Simulation summary

| crystal | symmetry | case | functional | result |
|---|---|---|---|---|
| hexagonal BiVSe4 | P-6m2, No. 187 | +0.5% biaxial strain in the (0001) plane | PBE+D3(BJ) | volume 23.1 Å³ per atom |
| LaScTa2O8 | Cm | -0.75% uniaxial strain along [001] | SevenNet-0 (machine-learned potential) | energy relative to the unstrained cell 0.317 meV/atom; uniaxial stress, positive in tension -0.974 GPa |
| WCr3O8 | Cmmm | +1.6% biaxial strain in the (001) plane | DFT-PBEsol | lattice constant a 6.433 Å; lattice constant b 6.572 Å; lattice constant c 5.783 Å; density 6.354 g/cm³; mean distance to the nearest neighbour 1.920 Å; shortest distance from Cr to its first shell of neighbours 1.899 Å |
| tetragonal Nb2RuCo | P4/mmm, No. 123 | - | vdW-DF-cx | net magnetic moment 0.00 μB per atom |